Compound & Method & Result \\
\hline
insertion of AlH into the H3CH2Si–OH bond & MP2 (PySCF) & insertion barrier 15.73 kJ/mol \\
the insertion of AlCl into H3Si-OH & CCSD(T) (PySCF, basis: cc-pV(T+d)Z) & insertion barrier 47.83 kJ/mol \\
insertion of BCl into the H3Si–GeH3 bond & CCSD(T) at the basis limit & insertion barrier 57.58 kJ/mol; reaction energy -207.87 kJ/mol; singlet-triplet gap of the attacker 247.59 kJ/mol \\
insertion of GaF into the H3C–SiH3 bond & CCSD(T) at the basis limit & insertion barrier 232.83 kJ/mol; reaction energy 13.45 kJ/mol \\
insertion of AlCl into the H3Si–SiH3 bond & CCSD(T) (PySCF, basis: cc-pV(T+d)Z) & insertion barrier 141.18 kJ/mol \\
the insertion of BCl into H3Si-SiH3 & CCSD(T) at the basis limit & insertion barrier 63.53 kJ/mol; reaction energy -210.72 kJ/mol; singlet-triplet gap of the attacker 247.59 kJ/mol \\
insertion of Al(SiH3) into the H3Si–SiH2F bond & CCSD(T) at the basis limit & insertion barrier 18.77 kJ/mol; reaction energy -121.49 kJ/mol \\
insertion of BF into the H3Si–NH2 bond & ωB97M-V (PySCF, def2-TZVPD) & insertion barrier 24.03 kJ/mol \\
the insertion of GeH2 into H3C-SiH2F & CCSD(T) at the basis limit & insertion barrier 51.06 kJ/mol; reaction energy -130.50 kJ/mol \\
the insertion of BF into H3Si-GeH3 & CCSD(T) at the basis limit & insertion barrier 108.35 kJ/mol; reaction energy -133.38 kJ/mol; singlet-triplet gap of the attacker 352.78 kJ/mol \\
the insertion of SiH2 into H3C-SnH3 & CCSD(T) at the basis limit & insertion barrier 17.44 kJ/mol; reaction energy -261.75 kJ/mol; singlet-triplet gap of the attacker 92.14 kJ/mol \\